Calculated properties

With WC, we obtain for TaPd2Au in R-3m a density of states within about 0.2 eV of the Fermi energy of 0.672 states/eV per atom and a mean carrier speed at the Fermi energy of 5.474 10⁵ m/s.
With HSE12s, we obtain for AuUAs2 in P4/nmm, tetragonal a density of states within about 0.2 eV of the Fermi energy of 0.327 states/eV per atom, a spin polarisation in the vicinity of the Fermi level of 36.43 % and a maximum site-projected spin moment of 1.994 Bohr magnetons.
Calculations on PaAsTe in P4/nmm with WC yield a density of states within about 0.2 eV of the Fermi energy of 1.418 states/eV per atom.
With r2SCAN+D3(BJ)-ATM, we obtain for Ag5Pd4 in Immm, orthorhombic (-3% biaxial strain in the (100) plane) a density of states within about 0.2 eV of the Fermi energy of 0.345 states/eV per atom.
With WC, we obtain for bcc indium a density of states within about 0.2 eV of the Fermi energy of 0.463 states/eV per atom and a mean carrier speed at the Fermi energy of 14.95 10⁵ m/s.
Calculations on L12 Pt3Ti in Pm-3m, cubic with PBEsol (remark: doubtful) yield a density of states within about 0.2 eV of the Fermi energy of 0.443 states/eV per atom and a mean carrier speed at the Fermi energy of 2.440 10⁵ m/s.
Calculations on GaMn2Ti in Fm-3m, cubic with r2SCAN-L (remark: doubtful) yield a density of states within about 0.2 eV of the Fermi energy of 0.468 states/eV per atom, a mean carrier speed at the Fermi energy of 2.072 10⁵ m/s, a spin polarisation in the vicinity of the Fermi level of -70.09 % and a maximum site-projected spin moment of 2.015 Bohr magnetons.
Calculations on MnNi5Fe2 in I4/mmm (-1% biaxial strain in the (001) plane) with r2SCAN yield a density of states within about 0.2 eV of the Fermi energy of 0.492 states/eV per atom, a spin polarisation in the vicinity of the Fermi level of -48.12 % and a maximum site-projected spin moment of 3.526 Bohr magnetons.
With r2SCAN, we obtain for Pd4La2GeSb3 in P-4m2, tetragonal (remark: doubtful) a density of states within about 0.2 eV of the Fermi energy of 0.367 states/eV per atom.
Calculations on Zr2HfO in C2, monoclinic (at 6 GPa) with PBEsol yield a density of states within about 0.2 eV of the Fermi energy of 0.620 states/eV per atom.
Calculations on TiRu4W3 in I4/mmm, tetragonal with WC yield a density of states within about 0.2 eV of the Fermi energy of 0.668 states/eV per atom.
With PBEsol, we obtain for La2CoAg in R-3m a density of states within about 0.2 eV of the Fermi energy of 0.499 states/eV per atom and a ΔE (vs. P21/m phase) of 99.36 meV per atom.
With PBEsol, we obtain for Hg3Zn2S2Te3 in Imm2, orthorhombic (at 6 GPa) a density of states within about 0.2 eV of the Fermi energy of 0.352 states/eV per atom.
With r2SCAN, we obtain for CoIrV6 in I4/mmm, tetragonal a density of states within about 0.2 eV of the Fermi energy of 0.888 states/eV per atom, a spin polarisation in the vicinity of the Fermi level of 32.78 % and a maximum site-projected spin moment of 1.483 Bohr magnetons.
With PBEsol, we obtain for Sr3C in Cmme, orthorhombic (on the lattice of Ba3C) a density of states within about 0.2 eV of the Fermi energy of 1.128 states/eV per atom.
With vdW-DF2, we obtain for CoNi4 in Immm (on the lattice of RuNi4) a density of states within about 0.2 eV of the Fermi energy of 1.598 states/eV per atom, a spin polarisation in the vicinity of the Fermi level of -78.24 % and a maximum site-projected spin moment of 1.782 Bohr magnetons.
Calculations on Mo4WAl in C2/m (+1% biaxial strain in the (001) plane) with LDA yield a density of states within about 0.2 eV of the Fermi energy of 0.590 states/eV per atom.
Calculations on MoTa2S4Se2 in P-6m2, hexagonal with r2SCAN+rVV10 yield a density of states within about 0.2 eV of the Fermi energy of 0.573 states/eV per atom.
Calculations on MnMo2 in I4/mmm, tetragonal (on the lattice of Nb2Mn) with TPSS yield a density of states within about 0.2 eV of the Fermi energy of 1.177 states/eV per atom, a mean carrier speed at the Fermi energy of 2.893 10⁵ m/s, a spin polarisation in the vicinity of the Fermi level of 47.39 % and a maximum site-projected spin moment of 2.802 Bohr magnetons.
Calculations on TaCaBa2O6 in C2/m, monoclinic (+1% biaxial strain in the (001) plane, other dimensions held) with BLYP yield a density of states within about 0.2 eV of the Fermi energy of 0.936 states/eV per atom.
Calculations on Ga4NAs3 in Cm, monoclinic (at 5 GPa) with LDA yield a density of states within about 0.2 eV of the Fermi energy of 0.050 states/eV per atom.
Calculations on IrYP in P-6m2, hexagonal with LAK yield a density of states within about 0.2 eV of the Fermi energy of 0.585 states/eV per atom and a mean carrier speed at the Fermi energy of 5.235 10⁵ m/s.
Calculations on ZnBe4Te5 in R-3m, rhombohedral with PBEsol yield a density of states within about 0.2 eV of the Fermi energy of 0.326 states/eV per atom.
With optB88-vdW, we obtain for ε1-copper germanide (+2% uniaxial strain along [100]) a density of states within about 0.2 eV of the Fermi energy of 0.261 states/eV per atom.
Calculations on SrPdCu4 in P-6m2 (+1.5% biaxial strain in the (0001) plane, other dimensions held) with HSE06 yield a density of states within about 0.2 eV of the Fermi energy of 0.221 states/eV per atom.
Calculations on NiCo3Zr2 in R-3m, rhombohedral (+0.75% biaxial strain in the (10-10) plane) with LDA yield a density of states within about 0.2 eV of the Fermi energy of 1.280 states/eV per atom.
Calculations on SnCdSSe in Pmm2, orthorhombic (at 4 GPa) with LDA yield a density of states within about 0.2 eV of the Fermi energy of 0.270 states/eV per atom.
Calculations on RhFeTi4 in P4/mmm, tetragonal (-1.5% uniaxial strain along [110]) with HSE06 yield a density of states within about 0.2 eV of the Fermi energy of 0.497 states/eV per atom.
Calculations on FeTi2LaO6 in R3, rhombohedral with r2SCAN yield a density of states within about 0.2 eV of the Fermi energy of 0.522 states/eV per atom, a spin polarisation in the vicinity of the Fermi level of -98.28 % and a maximum site-projected spin moment of 3.513 Bohr magnetons.
Calculations on famatinite-type Cu3AsSe4 (+3.6% shear strain between [100] and [001]) with HSE06 yield a density of states within about 0.2 eV of the Fermi energy of 0.059 states/eV per atom.
Calculations on Ag3Ni in P4/nmm, tetragonal with PBEsol yield a density of states within about 0.2 eV of the Fermi energy of 0.605 states/eV per atom, a spin polarisation in the vicinity of the Fermi level of -39.57 %, a maximum site-projected spin moment of 0.414 Bohr magnetons and a μ_orb of the most magnetic element of 0.039 Bohr magnetons.
With optB86b-vdW, we obtain for Sr2HfNbSe6 in P4/mmm a density of states within about 0.2 eV of the Fermi energy of 0.331 states/eV per atom.